(100) face of TiN with no adsorbed species, one impact of a neutral 5 eV Cl atom, incident along the normal, on a line that passes 1.08 Å from N at the top and 1.12 Å from Ti 0.2 Å below the top, slab at 0 K, depths below the host's highest atom, negative above it; r2SCAN molecular dynamics (remark: one trajectory, not a mean); projectile nearest-neighbour distance after 91.7 fs 2.94 Å; projectile nearest-neighbour distance after 107.9 fs 3.22 Å; projectile nearest-neighbour distance after 128.3 fs 3.57 Å; projectile nearest-neighbour distance after 150.7 fs 3.91 Å; projectile nearest-neighbour distance after 173.1 fs 4.25 Å
wurtzite aluminum nitride (P63mc), boron–calcium defect pair (BAl–CaAl), charge 0, spin 1/2, about Cs symmetry, nucleus: Al with 4 N at 1.87 to 1.92 Å, 1.92 Å from the atom with the most spin; hybrid DFT (HSE06) (remark: the isotropic part lacks core polarization); ²⁷Al isotropic hyperfine coupling constant -24.6 MHz; ²⁷Al anisotropic hyperfine constant b (A∥ = a + 2b) 1.11 MHz